First-principles data

We ran DFT (r2SCAN) on SrB4O7 (Pmn2_1) and found that its formation energy relative to the convex hull is 0.0 meV per atom, its cohesive energy Ec is 6.69 eV per atom and its theoretical density is 4.01 g cm⁻³. Experiment gives it a density of 4 g/cm³.
We ran r2SCAN with HSE06 band edges on a Rb vacancy in RbNaZn2P2 (P-3m1) and found that its (0/-) level relative to the valence band maximum is 0.04 eV and its (0/-) level's depth below the conduction band minimum is 1.57 eV.